YRu2CP in Cmcm; r²SCAN; density 7.62 g/cm³; energy above competing phases -32 meV/atom; cohesive energy 6.33 eV/atom; states at Fermi level 0.31 per eV per atom
ZnSn2 in I4/mcm, no. 140; r2SCAN+rVV10; density 7.35 g/cm³; energy above competing phases 151 meV/atom; cohesive energy 2.69 eV/atom; states at Fermi level 0.37 per eV per atom
ZnAlSbTe in Pmm2, no. 25; r²SCAN; density 4.88 g/cm³; energy above competing phases 45 meV/atom; cohesive energy 2.84 eV/atom
MnCo2Al4 in I4/mmm, no. 139; r²SCAN; density 5.27 g/cm³; energy above competing phases 27 meV/atom; cohesive energy 4.27 eV/atom; states at Fermi level 0.28 per eV per atom
KTbO2 in R-3m; r2SCANh; density 5.91 g/cm³; energy above competing phases -155 meV/atom [lab value: density = 5.84 g/cm³ (α-NaFeO2 type, X-ray density)]
Sc4Se3S2 in C2/m, no. 12; r²SCAN; density 4.12 g/cm³; energy above competing phases 37 meV/atom; cohesive energy 5.31 eV/atom; states at Fermi level 0.42 per eV per atom
NaInS2 in R-3m, no. 166; r2SCAN+rVV10; density 4.06 g/cm³; energy above competing phases -81 meV/atom; cohesive energy 3.60 eV/atom
Hg7Sn in P-6m2, no. 187; r2SCAN+rVV10; density 12.85 g/cm³; cohesive energy 1.04 eV/atom; states at Fermi level 0.26 per eV per atom
Mg2CdSeS2 in P3m1, no. 156; r2SCAN+rVV10; density 4.37 g/cm³; energy above competing phases 73 meV/atom; cohesive energy 3.60 eV/atom
CaZn5 in P6/mmm, no. 191; r²SCAN; density 5.97 g/cm³; energy above competing phases -20 meV/atom; cohesive energy 1.84 eV/atom; states at Fermi level 0.31 per eV per atom
Cr2UO6 in P-31m, no. 162; r2SCAN+U; density 7.25 g/cm³; energy above competing phases -17 meV/atom [lab value: Cr2UO6 (phase not stated): density = 7.31 g/cm³ (calculated from X-ray cell, powder X-ray diffraction)]
Ti2GeSi3 in C2221; r²SCAN; density 4.84 g/cm³; energy above competing phases 65 meV/atom; cohesive energy 5.02 eV/atom; states at Fermi level 0.36 per eV per atom